Computed values

Q: What does r²SCAN+U give for Mn₃OF₄ (C2/c, #15)?
A: The formation enthalpy is -2.67 eV/atom.

Task: estimate the r²SCAN result for YCo₅ (Imma, #74).
Answer: net magnetic moment μ 1.31 μB per atom
In the lab, YCo5 (CaCu5 type, P6/mmm) shows a saturation moment per atom of 1.39 μB (4.2 K).

Task: estimate the r²SCAN+rVV10 result for NbI₃Br (C2, #5).
Answer: net magnetic moment μ 0.00 μB per atom

Q: What does r²SCAN give for Ni₂Au₇P (P6₃/mmc, #194)?
A: The formation enthalpy is -0.11 eV/atom.

Task: estimate the HSE06 result for Rb2SnI6 (Fm-3m).
Answer: computed minimum direct band gap 0.69 eV

Q: What does PBE give for BaFe₂OS₂ (Pmmn, #59)?
A: The formation enthalpy is -1.25 eV/atom.

Task: estimate the r²SCAN result for LiTi2O4 (Imm2).
Answer: density ρ 3.99 g cm⁻³, decomposition energy (negative if stable) 37 meV atom⁻¹, atomization energy per atom 6.25 eV/atom and density of states at the Fermi energy 0.20 per eV per atom

Q: What does r²SCAN+rVV10 give for Pa₃TiSb₅ (P6₃/mcm, #193)?
A: The density ρ is 10.00 g cm⁻³, the decomposition energy (negative if stable) is -64 meV atom⁻¹, the atomization energy per atom is 5.08 eV/atom and the density of states at the Fermi energy is 0.51 per eV per atom.